Simulation summary

compound & space group & theory & remark & energy of mixing ΔE$_{mix}$ (reference states: Lu$_2$ScAlO$_6$ and In$_2$ScAlO$_6$, both in space group R3) [meV/atom] \\
\hline
LuInScAlO$_6$ & R3, no. 146 & LDA & doubtful: it includes the strain energy of another functional's geometry & 0.299 \\